DFT results

Formula & Space group & Case & Functional & Remark & Result \\
\hline
AgIn2 & R3m & -0.75% uniaxial strain along [11-20] & PBE & doubtful & energy relative to the unstrained cell -0.021 meV/atom \\
trigonal titanium disulfide & #164 & +1.5% biaxial strain in the (0001) plane & PBE+D3(BJ) & - & strain normal to the (0001) plane -0.600 % \\
Zn8S7Te & P3m1 & +2.4% uniaxial strain along [11-20] & MACE-MPA-0 (machine-learned potential) & - & energy relative to the unstrained cell 2.673 meV/atom; uniaxial stress, positive in tension 1.674 GPa \\
Li2PbNP & P4/mmm & - & PBE & - & density 5.668 g/cm³; mean distance to the nearest neighbour 2.266 Å; lattice constant a 4.065 Å; lattice constant c 4.717 Å; mean distance from the P site to its 12 nearest neighbours 3.034 Å \\
NiCuAl5 & R3m & - & AM05 & doubtful: it includes the strain energy of another functional's geometry & formation energy -0.2 eV/atom \\
trigonal Sn$_2$TiS$_4$Se$_2$ & #164 & -0.8% biaxial strain in the (0001) plane & PBE+D3(BJ) & - & strain normal to the (0001) plane 0.577 % \\
trigonal SnMoSi & #153 & -2% biaxial strain in the (0001) plane & r²SCAN+D3(BJ) & - & theoretical band gap 0.3 eV \\
Hg$_6$Si$_2$O$_7$ & - & nanosheet, -1.2% uniaxial strain along a shortest lattice vector & PBE & - & energy relative to the unstrained cell 0.313 meV/atom; uniaxial stress, positive in tension -0.128 N/m \\
Ga3AlP4 & Cm & - & PBE & - & shortest distance from P to its first shell of neighbours 2.377 Å; longest distance from P to its first shell of neighbours 2.396 Å \\
InSbSeTe$_2$ & - & nanosheet & PBEsol & doubtful & ionization potential 5.4 eV \\
orthorhombic Pb$_2$ScSbO$_6$ & #44 & -1.6% biaxial strain in the (100) plane & PBE & - & longest distance from Sb to its first shell of neighbours 2.025 Å; strain normal to the (100) plane 1.011 % \\
trigonal ZrSi$_3$O$_8$ & #143 & - & rigid-ion Morse (force field) & - & volume 19 Å³/atom \\